Simulation summary

Formula	System	Functional	Remark	Result
single Ni atom adsorbed on Cu(111) at a biaxial strain of −3%	-	RPBE	not checked against measurements; functionals disagree on its spin	lowest-barrier direction's hop activation energy 0.026 eV
In-Zn-O in the amorphous phase (In:Zn at. ratio 5:1)	O atom (bonded to 4 In; 2.70 Å from the defect) at an O vacancy with one H 3.7 Å away (charge -1; as H on metal; the missing O was bonded to 3 In; the metals nearest to the vacant site are In at 1.9 Å, In at 2.0 Å, In at 2.4 Å, In at 2.7 Å and Zn at 4.0 Å)	r2SCAN	such values missed their lab check; a learned potential made the glass; the structure isn't a minimum in HSE06; it may ionize in a larger cell; metals trap two of the electrons, and in HSE06 such forms are almost never as stable as charge +1	¹⁷O QCC (C_Q) -2.65 MHz; asymmetry η_Q of the quadrupole coupling tensor 0.69
otherwise bare InSb(110)	reaction Cl* + H* → HCl(g) (recombinative desorption) at two bonded surface atoms (In-Cl and Sb-H), slab model with a 1.80 nm² lateral cell	rev-vdW-DF2//r²SCAN+rVV10	r2SCAN+rVV10 missed its lab check on barriers	forward activation energy 0.98 eV; activation energy of the reverse reaction starting from the adsorbed products 0.53 eV
Pd at the Cu(111)/Ti(0001) coincidence interface	A = 0.66 nm² per solute, coincidence lattice of 4:3 surface meshes, azimuthal rotation 30°, Ti strained by -0.6% and -0.6%	RPBE	not checked against measurements; an idealized interface, with no sites tried inside the Ti	lowest segregation energy, referenced to a substitutional site in bulk Cu (negative values favour segregation) -0.35 eV
amorphous InGaZnO4 (cooled at 3 K/ps)	O atom (neighbours In at 2.06 Å (which has 5 O), Zn at 2.07 Å (5 O), In at 2.19 Å (6 O), In at 2.55 Å (6 O)), defect-free, quenched sample 6, 1 eV broadening, energy scale calibrated to ZnO's measured peak	LAK with a full core hole on r²SCAN geometries	not checked against measurements; a learned potential made the glass	oxygen K-edge photoabsorption cross section at peak 1 of 4 1.01 Mb; cross section at the 2nd of 4 maxima in the O K-edge NEXAFS 0.77 Mb; σ_abs at the 3rd of 4 O K-edge peaks 0.38 Mb; O K-edge XAS intensity at the top of peak 4 of 4 (as a cross section) 0.38 Mb
an O vacancy near the interface of Al2O3 on Al0.25Ga0.75N(0001)	3.1 Å into the amorphous Al2O3 from interface 1, the Ga face, (0001), of Al0.25Ga0.75N against Al2O3, at a site bonded to 3 Al	HSE06	one site in one model; a metastable level; this method missed its lab check	trap energy E_T − E_v in Al0.25Ga0.75N band-edge reference, vertical transition +1 → 0 3.85 eV; reorganisation energy released in charge state 0 after vertical charge transition from +1 1.21 eV; trap energy E_T − E_v in Al0.25Ga0.75N band-edge reference, vertical transition 0 → +1 1.19 eV; reorganisation energy released in charge state +1 after vertical charge transition from 0 1.45 eV; ΔQ between the relaxed geometries of charge states +1 and 0 2.8 amu^½ Å
amorphous SiO2 on amorphous InGaZnO4 (model 2)	O atom (bonded to 1 Ga at 1.93 Å, 1 Zn at 2.07 Å and 2 In at 2.14 to 2.31 Å; 3.2 Å from the defect's centre; 3.2 Å into the amorphous InGaZnO4 from the interface) at an O vacancy with added Cl (charge +1; 6.4 Å into the amorphous InGaZnO4 from the interface) in a stack	r²SCAN ΔSCF on HSE06 geometries	atoms' shifts narrowly missed their lab check; one small model of the interface; includes a wider rearrangement of the stack	O 1s core-electron binding energy shift (ΔCEBE), zeroed at the interior average of the amorphous InGaZnO4 film without the defect 1.00 eV
AlN (wurtzite), Hf content 6.25% of cation sites, compensating cation vacancies 2.08% of cation sites	(0001) film, ε_xx = ε_yy = -1%, single SQS cell (Al44Hf3N48), lowest unconstrained switching pathway found, 48 f.u. switched	HSE06 on r²SCAN+rVV10 geometries	not checked against measurements	switching barrier E_b 80.6 meV per formula unit
wurtzite aluminum nitride	Sc dopant on an Al site paired with a Be dopant on an Al site (Sc_Al–Be_Al), charge +1, spin 1, about C1 symmetry, nucleus: Al with 4 N at 1.87 to 1.89 Å, 1.89 Å from the atom with the most spin	DD-PBE0 on HSE06 geometries	-	quadrupole coupling constant C_Q(²⁷Al) 4.75 MHz; spin density integrated over the atom's Voronoi cell -0.001 electrons
one Hf atom on free-standing monolayer 1H-MoS2 with Re in place of one Mo	at its deepest site	r²SCAN+rVV10	a lower state that displaces an atom of the sheet isn't counted	total magnetization 1 Bohr magnetons
amorphous Ga-Zn oxide (Ga:Zn = 1:2)	O atom (bonded to 4 Zn; 3.18 Å from the defect) at interstitial H (charge +1; as a hydroxyl; nearest metals Zn at 2.3 Å, Zn at 2.4 Å, Ga at 2.5 Å, Zn at 2.5 Å and Zn at 2.5 Å)	LAK on r²SCAN geometries	such values missed their lab check; a learned potential made the glass	¹⁷O QCC (C_Q) -2.21 MHz
H2O adsorbed on Ru(10-15) precovered with 1.2 dmpd per nm²	1.69 nm² cell, dmpd: 2,4-dimethylpentadienyl	rev-vdW-DF2	this method missed its lab check on clean surfaces	E_ads (negative if bound) -0.81 eV
In-Ga-O in the amorphous phase (In:Ga at. ratio 1:5)	O atom (bonded to 1 In and 3 Ga; 3.86 Å from the defect) at an O vacancy holding two H (charge +2; as one H on metal and a hydroxyl; the missing O was bonded to 3 Ga; nearest metals Ga at 1.8 Å, Ga at 2.1 Å, Ga at 2.1 Å, Ga at 3.1 Å and Ga at 3.6 Å)	r2SCAN	not checked against measurements; a learned potential made the glass; without the cell's charged background, about 0.2 eV higher per unit of positive charge; with the core hole its sign may differ	O 1s BE shift (initial state only) vs. mean O BE of the defect-free film 0.72 eV; O 1s binding energy shift in the initial-state approximation, relative to the same atom without the defect 0.30 eV
a single Ir adatom on monolayer MoS2 under 3% of biaxial tension	-	transition-state theory on PBEsol	the same calculation in r2SCAN+rVV10 missed its lab check on barriers; the prefactor is assumed, and may be tenfold off	single-path hopping rate in the most favourable direction at 25 °C 59 s⁻¹; single-path hopping rate in the most favourable direction at 100 °C 12000 s⁻¹; single-path hopping rate in the most favourable direction at 250 °C 5.7e+06 s⁻¹; single-path hopping rate in the most favourable direction at 400 °C 1.8e+08 s⁻¹
parallel bilayer of CdI2-type ZnBr2 on GaSe in AbbA BcA stacking	stacking sequence read from the bottom up, capital letters denote anions, lattice-matched by strain	rev-vdW-DF2	not checked against measurements	E_v vs. top-surface vacuum level -5.915 eV; conduction band edge with respect to the vacuum level above the slab -4.098 eV
6-atom Au cluster on the bare InP(110) surface	unreacted adsorbed state	r²SCAN+rVV10	this method missed its lab check; rests on an intact structure that is metastable against reacting with the surface; the flat form isn't level	E(heaped or upright) − E(flat-lying) 0.27 eV